Calculated properties

With optB88-vdW, we obtain for Ag1 Al2 Au2 Cu1 In2 Te8 (C2, #5) (remark: doubtful: it includes the strain energy of another functional's geometry) an E<sub>form</sub> of -0.17 eV/atom.
With DFT-PBEsol, we obtain for AlTaCu<sub>10</sub>Ag<sub>2</sub>Rh<sub>2</sub> (Fmm2) (remark: doubtful: the cell and its end members may not have kept one structure) a formation energy referenced to the Pmm2 phases of RhAgCu<sub>5</sub>Al and RhAgCu<sub>5</sub>Ta of 13.61 meV per atom.
With r2SCAN+rVV10, we obtain for a (001)-oriented rocksalt yttrium antimonide surface (thickness t = 18.4 Å) a vacuum work function of 4.19 eV.
Calculations on arsenic substituting for silicon in magnesium metasilicate post-perovskite (Cmcm) (1 out of 12) with HSEsol yield a calculated largest energy gap near the Fermi level of 3.098 eV, a calculated E<sub>LUMO</sub> − E<sub>HOMO</sub> of 1.290 eV, a total magnetization of the cell of 1 μB and a largest on-site spin moment of 0.255 μB. In the lab, undoped MgSiO3 (enstatite, Pbca) shows a band gap of 8.8 eV (300 K, normal-incidence specular reflectance).
With r2SCAN+D3(BJ)-ATM, we obtain for a neutral vacant copper site in copper(III) fluoride (P6<sub>3</sub>22) (Cu-rich case, periodic cell with 24 atoms) (remark: doubtful: it includes the strain energy of another functional's geometry) a formation energy E<sub>f</sub> of 6.10 eV.
With WC, we obtain for a (100)-oriented LiNaTe surface (P4/nmm) (thickness t = 11.2 Å) a valence band maximum below the vacuum level of 4.65 eV.
With WC, we obtain for lead substituting for tin in SnZrHf (P4/nmm) (1 out of 8) an electronic DOS in a window of about ±0.4 eV centered on the Fermi energy of 0.814 states/eV per atom.
With DFT (r2SCAN), we obtain for InIr<sub>2</sub>Mg (Fm-3m) a lattice parameter along the a axis of 6.314 Å.
With DFT (LDA), we obtain for the (100) surface of FeIr2Rh (I4/mmm) (3.8 Å film) (remark: doubtful: it includes the strain energy of another functional's geometry) a surface energy σ of 3.48 J m⁻².
Calculations on SnNiHf<sub>4</sub> (P4/mcc) with optB86b-vdW (remark: doubtful: it includes the strain energy of another functional's geometry) yield an E<sub>form</sub> of -0.30 eV/atom.
Calculations on TiNbPdZn (P4mm) with PET-OMAD-S (machine-learned potential) yield a second-order elastic constant C<sub>44</sub> of 54.97 GPa, an isotropic Poisson ratio (VRH) of 0.364, an aggregate compressional wave velocity V<sub>P</sub> of 5.011 km s⁻¹, an aggregate shear-wave velocity V<sub>S</sub> of 2.316 km s⁻¹ and a θ<sub>D</sub>^el of 312.1 K.
Calculations on a (110)-oriented BiAuSrSe<sub>3</sub> surface (P2<sub>1</sub>/m) (thickness t = 10.8 Å) with DFT (LDA) (remark: doubtful: it includes the strain energy of another functional's geometry) yield a surface energy σ of 0.81 J m⁻².